Task: estimate the DFT (PBEsol) result for SrPb<sub>2</sub>Zr<sub>3</sub>F<sub>18</sub> (Immm, orthorhombic) (remark: doubtful).
Answer: reciprocal of the direction-averaged inverse hole effective mass 1.081 m_e

Task: estimate the HSE06 hybrid DFT result for Tl2AlGaSe4 (I-42m).
Answer: reciprocal of the direction-averaged inverse hole effective mass 0.544 m_e

Task: estimate the AK13 result for CoIrSb<sub>2</sub>P<sub>2</sub> (Pc, monoclinic).
Answer: reciprocal of the direction-averaged inverse hole effective mass 0.421 m_e

Task: estimate the mBEEF result for PbTi2O5 (Pmmn).
Answer: reciprocal of the direction-averaged inverse hole effective mass 1.846 m_e

Task: estimate the r2SCAN meta-GGA result for Cd<sub>2</sub>ZnS<sub>2</sub>Te (Imm2, orthorhombic) (remark: doubtful).
Answer: reciprocal of the direction-averaged inverse hole effective mass 0.298 m_e

Q: What does r2SCAN+D3(BJ) give for Cu2Sb2SeSTe2 (P2/m) (remark: doubtful)?
A: The reciprocal of the direction-averaged inverse hole effective mass is 0.515 m_e.

Q: What does GLLB-SC give for Ca<sub>2</sub>C<sub>3</sub> (Pnnm, orthorhombic)?
A: The reciprocal of the direction-averaged inverse hole effective mass is 1.457 m_e.

Q: What does MS-B86bl give for MgOsO<sub>4</sub> (Cmmm, orthorhombic) (remark: doubtful: the gap is so narrow that the bands may be inverted)?
A: The reciprocal of the direction-averaged inverse hole effective mass is 1.340 m_e.

Q: What does DFT (PBEsol) give for CdSnCl<sub>6</sub> (R-3, rhombohedral) (remark: doubtful)?
A: The reciprocal of the direction-averaged inverse hole effective mass is 1.983 m_e.

Task: estimate the LDA+U result for an atomically thin sheet of NiCO<sub>5</sub> (P1, triclinic) (1 layer) (remark: doubtful: the run may have ended in a false, metastable or unconverged electronic or spin state).
Answer: reciprocal of the direction-averaged inverse hole effective mass 2.130 m_e and largest on-site spin moment 1.504 μ_B

Q: What does SOGGA give for K<sub>2</sub>SrCr<sub>2</sub>O<sub>8</sub> (R-3m, rhombohedral) (remark: doubtful)?
A: The reciprocal of the direction-averaged inverse hole effective mass is 2.521 m_e.

Q: What does PBEsol+D3(BJ) give for Mg<sub>4</sub>SnGeO<sub>8</sub> (F-43m, cubic)?
A: The reciprocal of the direction-averaged inverse hole effective mass is 0.820 m_e.

Task: estimate the DFT-LDA result for an atomically thin sheet of ZrSnSe<sub>4</sub> (Cmc2<sub>1</sub>, orthorhombic) (2 layers).
Answer: reciprocal of the direction-averaged inverse hole effective mass 0.460 m_e

Q: What does rVV10 give for an atomically thin sheet of ordered GaTe<sub>0.5</sub>Se<sub>0.5</sub> (C2/m, monoclinic) (2 layers)?
A: The reciprocal of the direction-averaged inverse hole effective mass is 1.426 m_e.

Q: What does r2SCAN+SOC give for Na3GaI4 (I4/mmm)?
A: The reciprocal of the direction-averaged inverse hole effective mass is 0.357 m_e.

Q: What does TASK give for Rb<sub>5</sub>CuBiSb (R3m, rhombohedral) (remark: doubtful)?
A: The reciprocal of the direction-averaged inverse hole effective mass is 1.841 m_e.